| Formula | Case | Method | Remark | Quadrupole coupling C_Q of ¹⁷O [MHz] |
|---|---|---|---|---|
| amorphous InGaZnO4 of low density (5.24 g/cm³) | O atom (bonded to 1 In and 2 Ga; 2.86 Å from the defect) at interstitial H (charge -1; as H on metal; nearest metals Zn at 1.6 Å, Zn at 1.7 Å, Ga at 3.0 Å, In at 3.1 Å and Zn at 3.1 Å) | HSE06 on r²SCAN geometries | such values missed their lab check; a learned potential made the glass; usually not the lowest form at this charge; includes a lasting rearrangement of the glass | 6.17 |